Computed values

Task: estimate the HSE06 result for the Ba_C defect in 4H-carborundum (Wyckoff 2b site, 4-fold coordinated by Si, mean neighbour distance 1.88 Å) (remark: an unsure finite-size correction; a charge may not be stable; the host's gap may be too narrow).
Answer: charge-state transition level (+5/+4) referenced to the VBM 0.55 eV and charge-state transition level (+5/+4) under the CBM 2.59 eV

Q: What does HSE06 ΔSCF on r²SCAN+rVV10 geometries give for an N atom (bonded to 2 C and Zr, and to Ga of the surface; N-C 1.47 Å, N-Zr 2.35 Å, N-surface Ga 2.16 Å) of intact adsorbed ZrCp(NMe2)3 on amorphous InGaZnO4 with a surface OH density of 6.9 nm⁻² (adsorbate coverage of 0.86 per nm²) (remark: not checked against measurements; one small patch, and a learned potential made the glass; the surface is metastable, as it has a lower form; at best metastable, as a reacted form is lower)?
A: The N 1s CLS w.r.t. N coordinated to 2 C and 1 Zr in the free CpZr(NMe2)3 molecule is 0.33 eV.

Task: estimate the r²SCAN+rVV10 result for the reaction Si-CH3 + NH3 → Si-NH2 + CH4 of one molecule with one Si-CH3 bond in carbon-doped oxide (SiCOH) with one CH3 for every three Si (amorphous Si30C10O55H30 model) (for a single bond of 1.83 Å chosen as representative, the attacked Si having 3 O and 1 C nearest neighbours and the leaving C having 3 H and 1 Si at 109°, 111° and 112° to the bond, before the molecule is introduced) (remark: the glass is a bond-switching model).
Answer: Bader effective charge of the Si being attacked 3.16 e and AIM charge on the departing carbon atom -0.74 e

Q: What does HSE06-D3//r²SCAN+rVV10 give for trisilylamine adsorbed on Si(100)-(2×1), with one NH2 and one H on each dimer, and every NH2 on the same side of the row (not dissociated, surface concentration 0.85E14 cm-2) (remark: not checked against measurements)?
A: The energy of adsorption, negative when adsorption is favorable is -0.71 eV.

Q: What does r2SCAN give for F segregated at the Σ5 (310)[001] symmetric tilt grain boundary in fcc Cu (minimum-energy interstitial configuration, one solute per 0.81 nm²) (remark: this method missed its lab check)?
A: The energy of the segregated solute minus that of the solute on a substitutional site in bulk Cu is -0.75 eV.

Task: estimate the PBEsol (partly with r²SCAN force constants) + T-matrix and Boltzmann transport result for Ca on Sn's site in rutile SnO2 (space group P42/mnm) (charge -2, no free-carrier scattering, averaged over directions) (remark: the same calculation in r2SCAN missed its lab check on dopants that give free carriers; the defect's scattering is probably a little low).
Answer: lattice thermal conductivity at room temperature for a defect concentration of 1 × 10¹⁷ cm⁻³ 38.4 W/m·K, κ_lat(300 K) at a defect concentration of 1×10¹⁸ cm⁻³ 38.3 W/m·K, κ_ph (T = 300 K, n_def = 1 × 10¹⁹ cm⁻³) 37.3 W/m·K, k_ph (300 K, defect conc. 1e20 cm⁻³) 30.9 W/m·K and phonon heat conductivity for 1 × 10²¹ defects per cubic centimeter at room temperature 16.3 W/m·K

Task: estimate the r²SCAN+rVV10 result for a free-standing brookite TiO2(001) slab with 6 cation layers (1 adsorbed H2O per face per 50 Å² surface unit cell, indices based on a 9.2 × 5.4 × 5.1 Å unit cell) (remark: not checked against measurements; sensitive to the arrangement of H; the k-mesh can miss a band edge).
Answer: ionisation energy I (mean of top and bottom faces) 7.62 eV, electron affinity referenced to the mean vacuum level of the two surfaces 4.84 eV and theoretical energy gap (counting any surface states) 2.77 eV

Q: What does r²SCAN+rVV10 give for acetylacetone (enol) adsorbed on θ-TaN(0001), with a full layer of NH in the places of the next N (coverage 1.12 per nm², intact) (remark: not checked against measurements; an idealized termination)?
A: The energy of adsorption, negative when adsorption is favorable is -0.65 eV.

Q: What does PBE0-D3(BJ)//ωB97X-D3(BJ) give for the gas-phase dissociative electron attachment e⁻ + GeMe3Cl → GeMe3 + Cl⁻ (remark: not checked against measurements)?
A: The 0 K thermochemical limit for the reaction is 0.93 eV.

Q: What does PBEsol give for randomly distributed B interstitials in cubic Ta (elemental tantalum) (space group Im-3m, #229) (defect-to-lattice-site ratio 12.0:100)?
A: The mass density is 16.2 g/cm³ and the volume change relative to the perfect crystal with the same number of lattice sites (uncertainty at least 0.5 percentage points) is 6.8 %.

Q: What does rev-vdW-DF2 give for an ordered monolayer of the amine C6H7N (R-NH2 → RNH2*, R = phenyl) on bare Mo(110) surface (4.77 molecules/nm², 2 per cell)?
A: The mean count of surface attachment bonds is 1 per molecule and the mean bonding distance between nitrogen in the molecule and molybdenum in the surface is 2.39 Å.

Q: What does HSE06 give for the (C_O–Ge_Si) defect complex in α-quartz silicon(IV) oxide (space group P3_221, #154) (charge -1, spin 1/2, about C1 symmetry, nucleus: O with 2 Si at 1.59 to 1.63 Å, 2.76 Å from the atom with the most spin)?
A: The net p-electron spin within the atom's projector augmented-wave sphere is 0.004 electrons.